At the PET-OMAD-S (machine-learned potential) level, InAgAu2 (Pmmn) shows a bulk modulus of 112 GPa.
At the rSCAN level, GaAlAu2Ba (Pmm2) (periodic 1/1 multilayer) (remark: doubtful) shows a reflectance at 589 nm of 65.09 %, a refractive index at 589 nm of 2.454 and an extinction coefficient at 589 nm of 4.023.